Calculated properties

At the PBEsol level, LaSc₂InN₄ [I4/mmm, #139] shows a formation energy of -1.15 eV per atom.

At the HSE06 level, YGdAl₄ [F-43m, #216] shows a formation energy of -0.58 eV per atom.

According to optB86b-vdW, Hf₂TiS₆ [R-3, #148] (remark: doubtful: it includes the strain energy of another functional's geometry) has a formation energy of -1.65 eV per atom.

At the HSE06 level, CsAgSnCl₆ [P312, #149] shows a formation energy of -1.23 eV per atom.

According to PET-OMAD-S (machine-learned potential), Zn2ZrN2 [P-3m1] has a formation energy of -0.66 eV per atom.

According to r2SCAN+SOC, RbKAuAs [Ama2, #40] has a formation energy of -0.61 eV per atom.

According to r2SCAN+D3(BJ), LiBa₄AgC₂O₁₀ [I-42m, #121] (remark: doubtful: it includes the strain energy of another functional's geometry) has a formation energy of -2.29 eV per atom.

According to PBEsol, Cd₃BeS₃Te [P3m1, #156] has a formation energy of -0.52 eV per atom.

According to LDA, Ga₄Al₃As₃Sb₄ [R3m, #160] (remark: doubtful: it includes the strain energy of another functional's geometry) has a formation energy of -0.19 eV per atom.

According to r2SCAN, Li₃Co₄Ni₂Ge₃ [Imm2, #44] has a formation energy of -0.18 eV per atom.

At the HSE06 level, Zr₂Au₃Ag [P4mm, #99] (remark: doubtful: it includes the strain energy of another functional's geometry) shows a formation energy of -0.47 eV per atom.

At the RPA@r2SCAN level, half-Heusler HfIrSb shows a formation energy of -0.97 eV per atom.